Simulation summary

With SevenNet-l3i5 (machine-learned potential), we obtain for Ca2ZnGe in Fmmm an average volume per atom of 23.9 Å³ per atom.